When gaseous CoF2 is calculated with PBE0-D3(BJ), the d(Co-F), centre to ligand is 1.731 angstrom, the IAO partial charge of the central Co atom is 1.41 e and the q(Co) of the central atom from Bader analysis is 1.41 e.
When interstitial Ru in Pb2ZrTiO6 (space group R3m, No. 160) is calculated with DD-RSH-CAM (remark: this charge state isn't settled), the nearest-neighbour distance d_NN of Ru (neighbour: O), charge +6 is 1.86 angstrom, the nearest-neighbour distance d_NN of Ru (neighbour: O), charge +5 is 1.89 angstrom, the nearest-neighbour distance d_NN of Ru (neighbour: O), charge +4 is 1.90 angstrom, the nearest-neighbour distance d_NN of Ru (neighbour: O), charge +3 is 2.01 angstrom, the nearest-neighbour distance d_NN of Ru (neighbour: O), charge +2 is 2.09 angstrom and the nearest-neighbour distance d_NN of Ru (neighbour: O), charge +1 is 2.11 angstrom.
When pyridine adsorbed on bare wurtzite ZnO(10-10) (coverage 0.75 × 10¹⁴ cm⁻², molecular state) is calculated with HSE06-D3//r2SCAN+rVV10, the adsorption energy (negative if bound) is -1.52 eV.
When the gas-phase reaction HfBr(OMe)3 → HfBr(OMe)2 + OMe is calculated with CCSD(T)//PBE0-D3(BJ) (remark: not checked against measurements), the enthalpy of bond dissociation at 298 K is 506.8 kJ mol⁻¹.
We ran DFT-r2SCAN on N on C's site with added H near the interface of SiO2 on 4H-SiC(11-20) (2.4 Å from interface 1, 4H-SiC side) (remark: one site in one model; the passivant doesn't stay bonded at the defect; not checked against measurements) and found that its energy change on passivation with the atomic chemical potential set by H2 molecules and the Fermi level at the center of the 4H-SiC bandgap (negative if energy is released) is -0.71 eV.
When an isolated neutral Ne–W atom pair (lowest-lying state found, measured from the free-atom dissociation limit) is calculated with scalar-relativistic ωB97M-V (remark: not checked against measurements; lacks spin-orbit coupling, which matters here), the two-body interaction energy at 0.8 Å separation is 195.6 eV, the two-body interaction energy at 0.9 Å separation is 121.1 eV, the two-body interaction energy at 1 Å separation is 77.36 eV, the two-body interaction energy at 1.1 Å separation is 50.25 eV, the two-body interaction energy at 1.2 Å separation is 33.08 eV and the two-body interaction energy at 1.3 Å separation is 21.52 eV.
We ran DFT-HSE06 on interstitial O atom in the vicinity of the a-SiO2/a-InGaZnO4 interface (0.4 Å into the amorphous InGaZnO4 from interface 2, bonded to 1 O + 1 Si at charge +1, bonded to 1 Si + 1 Zn at charge -2) (remark: one site in one model; the defect moves or rebonds away from this site) and found that its net spin magnetic moment in charge state -2 is 0.00 μ_B, its nearest-neighbor distance of the O atom, to Si, charge state -2 is 1.566 angstrom and its q_IAO(O), charge state -2 is -1.08 e.
When the decomposition of surface-bound NH2NH to surface-bound NH2N and hydrogen adatom on Ru(0001) is calculated with optB88-vdW//rev-vdW-DF2 (remark: not checked against measurements), the energy change of the surface reaction, each species adsorbed on its own is -0.12 eV.
When Ge on the Si site in CoSi2 (space group Fm-3m, No. 225) is calculated with RPBE on r2SCAN geometries (remark: not checked against measurements), the defect formation energy of dissolved Ge, chemical potentials fixed by bulk Ge and bulk Si is 0.72 eV.
When the etch reaction LaF3(s) + THF(g) → LaF3(THF)(g) of bulk solid phase of LaF3 (space group P-3c1) is calculated with r2SCAN+rVV10, the energy change of the overall reaction per etched atom is 3.55 eV.
We ran RPBE//r2SCAN+rVV10 on the reaction H* + H* → H2(g) (recombinative desorption) at neighbouring atoms of two dimers in one row (Ge-H and Ge-H) on H-covered Ge(001)-(2×1) with one P atom as the other half of the first atom's dimer (P without H, 2.56 nm² supercell) (remark: not checked against measurements) and found that its reaction energy ΔE_r to the isolated products is 0.94 eV, its reaction energy to the adsorbed products, before desorption is 0.96 eV and its desorption energy of the gaseous product is -0.03 eV.
We ran ωB97M-V//ωB97X-D3(BJ) on the gas-phase abstraction pathway from IrF6 + SiH3 to IrF5 + SiH3F (remark: this method missed its lab check on transition metals' reaction enthalpies; a ground state's spin is unsure; strong spin-orbit coupling is left out) and found that its ΔH_rxn at 298 K is -327.4 kJ mol⁻¹, its reaction free energy ΔG at 100 °C and 1 bar is -340.4 kJ mol⁻¹, its reaction free energy ΔG at 200 °C and 1 bar is -343.4 kJ mol⁻¹, its reaction free energy ΔG at 300 °C and 1 bar is -346.3 kJ mol⁻¹ and its reaction free energy ΔG at 400 °C and 1 bar is -348.9 kJ mol⁻¹.
When the reaction TiBr3* → TiBr2* + Br* on Si-terminated C54-TiSi2(111) is calculated with rev-vdW-DF2 (remark: this method puts whole depositions too far uphill), the energy change of the surface reaction, each species adsorbed on its own is -0.04 eV.
We ran HSE06 ΔSCF on r2SCAN geometries on a Ga atom (with a share of the trapped electrons; neighbours O at 1.83, 1.86 and 1.89 Å; nearest metal In at 2.70 Å; 4.4 Å from the defect) at interstitial H (charge -1; as a hydroxyl; nearest metals In at 2.6 Å, Ga at 2.6 Å, In at 2.6 Å, Ga at 2.9 Å and Ga at 3.3 Å) in amorphous multicomponent oxide with In, Ga and Zn cations in a mole ratio of 1:2:1 (remark: not checked against measurements; a learned potential made the glass; metals trap two of the electrons, and in HSE06 such forms are almost never as stable as charge +1; includes a lasting rearrangement of the glass; without the cell's charged background, about 0.2 eV higher per unit of positive charge) and found that its core-electron binding energy shift ΔCEBE of Ga 2p from the Ga mean in the defect-free film is -0.09 eV.
When Ta(CH3)2Cl adsorbed on Al-terminated Al3Ta(110) is calculated with rev-vdW-DF2, the nearest-neighbour distance from adsorbate Ta to surface Ta is 2.60 angstrom, the shortest interfacial Ta–Al bond, adsorbate Ta to surface Al is 2.71 angstrom, the shortest interfacial C–Al bond, adsorbate C to surface Al is 2.18 angstrom, the shortest interfacial Cl–Al bond, adsorbate Cl to surface Al is 2.43 angstrom, the largest Ta-C bond length inside the adsorbate is 2.36 angstrom and the length of the Ta–Cl bond in the adsorbed state is 2.55 angstrom.
When an O atom (bonded to 2 In and 2 Zn; to 1 In, 1 Ga and 1 Zn without the defect; 3.52 Å from the defect) at interstitial H (charge -1; as a hydroxyl; nearest metals In at 2.5 Å, In at 2.5 Å, In at 2.8 Å, Zn at 2.8 Å and In at 3.0 Å) in InGaZnO4 (amorphous, quench rate = 270 K/ps) is calculated with LAK on r2SCAN geometries (remark: such values missed their lab check; a learned potential made the glass; metals trap two of the electrons, and in HSE06 such forms are almost never as stable as charge +1; the sign means little, as η is near 1), the C_Q(¹⁷O) is -1.55 MHz.